Calculated properties

PBEsol run on Ti2Pt2GeSi [P-4m2], -0.75% biaxial strain in the (001) plane finished: lattice constant a = 4.124 Å, lattice constant c = 5.938 Å, density = 9.645 g/cm³, mean distance to the nearest neighbour = 2.533 Å, shortest distance from Pt to its first shell of neighbours = 2.517 Å, longest distance from Pt to its first shell of neighbours = 2.566 Å
PBE+D3(BJ) run on rhombohedral ordered In0.5Ga0.5Se [R3m] finished: lattice constant a = 3.896 Å, lattice constant c = 24.38 Å, density = 5.323 g/cm³, mean distance to the nearest neighbour = 2.571 Å
PBEsol run on rhombohedral YLuO3 [R-3c] finished: lattice constant a = 5.808 Å, lattice constant c = 14.16 Å, density = 7.513 g/cm³, mean distance to the nearest neighbour = 2.157 Å
PBEsol run on gamma-tin difluoride [P4_12_12] finished: lattice constant a = 5.067 Å, lattice constant c = 8.176 Å, density = 4.959 g/cm³, mean distance to the nearest neighbour = 2.131 Å, shortest distance from Sn to another atom = 2.131 Å; vs experiment: SnF2 (C2/c): density = 4.85 g/cm³ (293 K)
PBE run on Hf3ZrC2N2 [C2/m] finished: lattice constant a = 10.81 Å, lattice constant b = 3.261 Å, lattice constant c = 5.644 Å, density = 11.51 g/cm³, mean distance to the nearest neighbour = 2.282 Å, β of the conventional cell = 100.0 °
r2SCAN run on Ge2Sb2Se5 [Cm], -0.8% biaxial strain in the (010) plane finished: lattice constant a = 12.61 Å, lattice constant b = 5.709 Å, lattice constant c = 8.902 Å, density = 5.508 g/cm³, mean distance to the nearest neighbour = 2.613 Å, shortest distance from Ge to its first shell of neighbours = 2.535 Å
PBE run on rhombohedral CaMg2Tb2Mn13 [R-3m] finished: lattice constant a = 5.228 Å, lattice constant c = 35.54 Å
PBE+D3(BJ) run on trigonal ordered In0.25Ga0.75Te0.5Se0.5 [P3m1], at 1 GPa finished: lattice constant a = 3.969 Å, lattice constant c = 16.11 Å, density = 5.570 g/cm³, mean distance to the nearest neighbour = 2.569 Å, shortest distance from Ga to its first shell of neighbours = 2.443 Å, longest distance from Ga to its first shell of neighbours = 2.643 Å